Ni8PtGe2 (space group Immm) by r2SCAN → site-averaged Pt spin moment (incl. induced contributions) 0.20 μB
CoSn4Bi (space group C2/c) by r2SCAN → site-averaged Co spin moment (incl. induced contributions) 0.64 μB
C8H18Cl3FeN2O6 (space group C2) by r²SCAN+U+rVV10 → site-averaged Fe spin moment (incl. induced contributions) 5 μB
SrCa2MnBr8 (space group P2/m) by r²SCAN+U+rVV10 → site-averaged Mn spin moment (incl. induced contributions) 5 μB
ScTi2Al3 (space group Imma) by r2SCAN → site-averaged Sc spin moment (incl. induced contributions) 0.29 μB
BaFeCoAs2 (space group I-4m2) by r2SCAN → site-averaged Fe spin moment (incl. induced contributions) 2.95 μB, site-averaged Co spin moment (incl. induced contributions) 1.67 μB
Mg2MnTiN4 (space group P2/m) by r2SCAN → site-averaged Mn spin moment (incl. induced contributions) 3 μB
WO(PO4) (space group P212121) by r²SCAN+U → site-averaged W spin moment (incl. induced contributions) 1 μB
FrCrN2 (space group Fd-3m) by r2SCAN → site-averaged Cr spin moment (incl. induced contributions) 1 μB
Cs3Mn2Br7 (space group I4/mmm) by r²SCAN+U+rVV10 → site-averaged Mn spin moment (incl. induced contributions) 5 μB
Mg2NiO3 (space group Immm) by r2SCAN → site-averaged Ni spin moment (incl. induced contributions) 1.93 μB
Tl5V2Cl12 (space group P-1) by r²SCAN+U+rVV10 → site-averaged V spin moment (incl. induced contributions) 1.5 μB
Sc6CBi2 (space group Fm-3m) by r2SCAN → site-averaged Sc spin moment (incl. induced contributions) 0.73 μB
iron orthotantalate (space group Cmmm) by r²SCAN+U → site-averaged Fe spin moment (incl. induced contributions) 5 μB
CoRhTe4 (space group P2_1/c) by r2SCAN → site-averaged Co spin moment (incl. induced contributions) 1.85 μB
layered double perovskite Cs4Bi2MnCl12 by r²SCAN+U+rVV10 → site-averaged Mn spin moment (incl. induced contributions) 5 μB